First-principles data

MgMnCu2S4 in I-42m, (100) face, 13.3 Å thin film
functional: r2SCAN+rVV10
E_vac − E_F: 5.46 eV

TlPO3 in P2_1/c, (001) face, 12.1 Å thin film
functional: r2SCAN+rVV10
remark: doubtful: it includes the strain energy of another functional's geometry
surface energy per unit area: 0.27 J m⁻²